Compound & Space group & Case & Functional & Remark & Result \\
\hline
beta-Si$_3$N$_4$ & #176 & antisite silicon on the nitrogen sublattice, at the N site with 3 Si neighbors (average distance 1.73 Å), spin moment 0 μB in the +1 charge state and 1 μB in the 0 charge state & HISS & one charge is never the lowest (negative U); such values missed their lab check & reorganization energy in charge state +1, from the optimized geometry of charge state 0 1.39 eV; S$_{HR}$ in charge state +1, from the geometry of charge state 0 23; effective phonon energy ħΩ in charge state +1, along the +1/0 configuration coordinate 56 meV; reorganization energy in charge state 0, from the optimized geometry of charge state +1 1.53 eV; S$_{HR}$ in charge state 0, from the geometry of charge state +1 44; effective phonon energy ħΩ in charge state 0, along the +1/0 configuration coordinate 31 meV \\
Ge & - & germanium self-interstitial, net magnetization 0 μB (q = +2), 1 μB (q = +1) & DFT-HSE06 & one charge is never the lowest (negative U); from an extrapolated curve; such values missed their lab check & reorganization energy in charge state +1, from the optimized geometry of charge state +2 0.44 eV \\
GaN & - & substitutional rhodium on the gallium site, net magnetization 1 μB (q = +1), 2 μB (q = 0) & DD-r²SCAN & such values missed their lab check & reorganization energy in charge state +1, from the optimized geometry of charge state 0 0.59 eV; S$_{HR}$ in charge state +1, from the geometry of charge state 0 12; effective phonon energy ħΩ in charge state +1, along the +1/0 configuration coordinate 44 meV; reorganization energy in charge state 0, from the optimized geometry of charge state +1 0.64 eV; S$_{HR}$ in charge state 0, from the geometry of charge state +1 13; effective phonon energy ħΩ in charge state 0, along the +1/0 configuration coordinate 44 meV \\
corundum (Al$_2$O$_3$) & - & vacant oxygen site, net magnetization 0 μB (q = 0), 1 μB (q = -1) & HISS & one charge is never the lowest (negative U); such values missed their lab check & reorganization energy in charge state 0, from the optimized geometry of charge state -1 2.02 eV; S$_{HR}$ in charge state 0, from the geometry of charge state -1 45; effective phonon energy ħΩ in charge state 0, along the 0/-1 configuration coordinate 39 meV; effective phonon energy ħΩ in charge state -1, along the 0/-1 configuration coordinate 37 meV; emission bandwidth at 0 K for hole capture by a center of charge -1 0.73 eV \\
4H-SiC & P63mc & F on C's site next to a vacancy of Si, on the hexagonal site of C and the quasi-cubic site of Si, net spin 0 μB at charge -1 and 1 μB at charge -2, in a metastable form at charge -2 & DFT-r2SCAN & a lower electronic state was found; such values missed their lab check & reorganization energy in charge state -1, from the optimized geometry of charge state -2 0.63 eV; S$_{HR}$ in charge state -1, from the geometry of charge state -2 14; effective phonon energy ħΩ in charge state -1, along the -1/-2 configuration coordinate 42 meV; reorganization energy in charge state -2, from the optimized geometry of charge state -1 0.45 eV; S$_{HR}$ in charge state -2, from the geometry of charge state -1 10; effective phonon energy ħΩ in charge state -2, along the -1/-2 configuration coordinate 38 meV \\
β-Ga2O3 & C2/m & interstitial N, net spin 1 μB at charge +2 and 2 μB at charge +1, in a metastable form at charge +2 & HISS & such values missed their lab check & reorganization energy in charge state +2, from the optimized geometry of charge state +1 1.88 eV; S$_{HR}$ in charge state +2, from the geometry of charge state +1 70; effective phonon energy ħΩ in charge state +2, along the +2/+1 configuration coordinate 24 meV; reorganization energy in charge state +1, from the optimized geometry of charge state +2 1.91 eV; S$_{HR}$ in charge state +1, from the geometry of charge state +2 66; effective phonon energy ħΩ in charge state +1, along the +2/+1 configuration coordinate 26 meV \\
sinoite (Si$_2$N$_2$O) & - & substitutional aluminum on the silicon site, net magnetization 1 μB (q = 0), 0 μB (q = -1) & HISS & such values missed their lab check & reorganization energy in charge state 0, from the optimized geometry of charge state -1 1.04 eV; S$_{HR}$ in charge state 0, from the geometry of charge state -1 14; effective phonon energy ħΩ in charge state 0, along the 0/-1 configuration coordinate 63 meV; reorganization energy in charge state -1, from the optimized geometry of charge state 0 1.24 eV; S$_{HR}$ in charge state -1, from the geometry of charge state 0 16; effective phonon energy ħΩ in charge state -1, along the 0/-1 configuration coordinate 72 meV \\
monoclinic HfO$_2$ & #14 & substitutional iridium on the hafnium site, total magnetization (μB): 3 for q = +2, 2 for q = +1, metastable minimum for q = +1 & HISS & the spin is unsure; such values missed their lab check & reorganization energy in charge state +2, from the optimized geometry of charge state +1 0.87 eV; S$_{HR}$ in charge state +2, from the geometry of charge state +1 19; effective phonon energy ħΩ in charge state +2, along the +2/+1 configuration coordinate 38 meV; reorganization energy in charge state +1, from the optimized geometry of charge state +2 0.94 eV; S$_{HR}$ in charge state +1, from the geometry of charge state +2 21; effective phonon energy ħΩ in charge state +1, along the +2/+1 configuration coordinate 37 meV \\